First-principles data

Within harmonic transition-state theory on optB88-vdW//rev-vdW-DF2, the reaction CHF2* → CF2* + H* on Rh(100) (remark: the same calculation in rev-vdW-DF2 missed its lab check on barriers) is found to have a log10 kf(200 °C) in s⁻¹ of 10.2, a log10 kf(300 °C) in s⁻¹ of 10.6, a log10 kf(400 °C) in s⁻¹ of 10.8 and a log₁₀(k_−1/s⁻¹), reverse step, per site with θ = 1 for each reacting adsorbate, T = 300 °C of 5.7.
Within harmonic transition-state theory on r²SCAN+rVV10//rev-vdW-DF2, the loss of CO from adsorbed Ru(acac)(CO)2, giving Ru(acac)(CO)* and CO*, on Ru(0001) (acac: acetylacetonate) (remark: the same calculation in rev-vdW-DF2 missed its lab check on barriers; a ligand is bound by another atom than usual) is found to have a log10 kf(200 °C) in s⁻¹ of 10.5, a log10 kf(300 °C) in s⁻¹ of 11.3 and a log10 kf(400 °C) in s⁻¹ of 11.8.
the reaction Ir(CH2CHCH2)3* + H* → Ir(CH2CHCH2)2* + CH3CHCH2* on Ir(211) precovered with 5.5 H per nm² (periodic surface cell of 1.82 square nanometres) was studied in harmonic transition-state theory on RPBE//rev-vdW-DF2 (remark: only an estimate, as no saddle converged; may be too fast, as any rise to the separated fragments isn't counted), where its log10 of the site-normalized forward rate constant in s⁻¹ at unit coverages, 200 °C equals -0.1, its log10 of the site-normalized forward rate constant in s⁻¹ at unit coverages, 300 °C equals 2.1 and its log10 of the site-normalized forward rate constant in s⁻¹ at unit coverages, 400 °C equals 3.7.
Within harmonic transition-state theory on rev-vdW-DF2, the reaction Ru(dmbd)(CO)3* → Ru(CH3C(CH2)C(CH2)CH2)(CO)3* + H* on Al-terminated RuAl(100) precovered with 22.3 Ru per nm² (1.61 nm² cell, dmbd: 2,3-dimethylbutadiene) (remark: this method missed its lab check on clean surfaces' barriers; an adsorbed state may be short-lived; it may split as it lands; the search may have missed a lower arrangement of the layer; may be too fast, as any rise to the separated fragments isn't counted) is found to have a log10 kf(200 °C) in s⁻¹ of 11.3, a log10 kf(300 °C) in s⁻¹ of 11.6 and a log10 kf(400 °C) in s⁻¹ of 11.8.
the bond-breaking step H2O* → OH* + hydrogen adatom on molybdenum (110) with a preadsorbed N(CH3)2 density of 4.5 nm⁻² (periodic surface cell of 1.12 square nanometres) was studied in harmonic transition-state theory on r²SCAN+rVV10//rev-vdW-DF2 (remark: the same calculation in rev-vdW-DF2 missed its lab check on clean surfaces' barriers; the layer rearranges into a higher form than its reference, and a lower one may exist), where its log10 kf(200 °C) in s⁻¹ equals 9.5, its log10 kf(300 °C) in s⁻¹ equals 9.9, its log10 kf(400 °C) in s⁻¹ equals 10.2 and its log₁₀(k_−1/s⁻¹), reverse step, per site with θ = 1 for each reacting adsorbate, T = 300 °C equals -4.1.